Calculated properties

Q: What does r2SCAN+D3(BJ) give for Mo3W2S5Se5 (Cm) (remark: doubtful)?
A: The conduction-band effective mass is 0.67 m0.

Task: estimate the rVV10 result for a neutral Sn interstitial in MoSnTe4 (P-6m2) (24-atom supercell).
Answer: average DOS within approximately ±0.4 eV of the Fermi level 0.426 states/eV per atom

Q: What does vdW-DF2 give for a neutral Cu-on-Al antisite (14-fold site) in IrCuAl2 (Cmme) (32-atom cell)?
A: The average DOS within approximately ±0.4 eV of the Fermi level is 0.203 states/eV per atom.

Q: What does HSE06 give for HgAgLiBr4 (I-4)?
A: The bulk modulus is 11 GPa.